Computed values

According to r²SCAN on HSE06 geometries, lutetium incorporated on the hafnium sublattice paired with lutetium incorporated on the hafnium sublattice (LuHf–LuHf) in m-HfO₂ (defect charge -1, electron spin 1/2, point symmetry ~C1) (remark: this charge is never the stable one) has a combined contribution of all hafnium atoms to the net spin magnetisation of -0.03 electrons, a combined contribution of all lutetium atoms to the net spin magnetisation of 0.01 electrons and a combined contribution of all oxygen atoms to the net spin magnetisation of 1.01 electrons.

At the DFT-HSE06 level, zinc incorporated on the hafnium sublattice (ZnHf) in HfSiO₄ (space group I4₁/amd, No. 141) (Q = -1, S = 1/2, point group ~Cs) (remark: this charge is never the stable one) shows a combined contribution of all hafnium atoms to the net spin magnetisation of -0.01 electrons, a combined contribution of all oxygen atoms to the net spin magnetisation of 1.03 electrons, a combined contribution of all silicon atoms to the net spin magnetisation of -0.01 electrons and a combined contribution of all zinc atoms to the net spin magnetisation of 0.00 electrons.

At the DFT-HSE06 level, lanthanum incorporated on the zirconium sublattice paired with nitrogen incorporated on the oxygen sublattice (LaZr–NO) in ordered Hf₀.₅Zr₀.₅O₂ (space group Pc, No. 7) (ferroelectric orthorhombic phase with alternating (001) planes of Hf and Zr, q = +1, S = 1/2, at the O site neighboring 2 Hf and 2 Zr at 2.19 Å on average, near-C1 symmetry) shows a combined contribution of all hafnium atoms to the net spin magnetisation of 0.00 electrons, a combined contribution of all lanthanum atoms to the net spin magnetisation of 0.00 electrons, a combined contribution of all nitrogen atoms to the net spin magnetisation of 0.67 electrons, a combined contribution of all oxygen atoms to the net spin magnetisation of 0.34 electrons and a combined contribution of all zirconium atoms to the net spin magnetisation of 0.00 electrons.